Calculated properties

[r²SCAN+rVV10] H2O adsorbed on fluorinated hexagonal La2O3(0001), with 15.0 F per nm², coverage 0.83 per nm², intact (remark: one of several forms of this termination; the surface is metastable, as it has a lower form; a bond of the surface opens): min. d(O–La), adsorbate O to surface La = 2.60 Å, smallest H-acceptor separation among adsorbate-donated O-H···F hydrogen bonds = 1.78 Å, largest-magnitude change in O-H bond length on adsorption (signed) = 0.012 Å